Computed values

- clean Au(111), recoil ejection of Au from the surface, 0.87 nm² cell at 0 K, one run after an energy transfer of 4.587 eV knocks the outermost Au outward along the normal, initially 9 Au–Au bonds to the surface: r2SCAN molecular dynamics Au restoring force (t = 24.65 fs) 0.78 eV/Å, Au restoring force (t = 51.46 fs) 1.28 eV/Å, Au restoring force (t = 75.64 fs) 1.58 eV/Å, Au restoring force (t = 108.41 fs) 1.65 eV/Å, Au restoring force (t = 144.41 fs) 1.41 eV/Å, Au restoring force (t = 192.41 fs) 1.05 eV/Å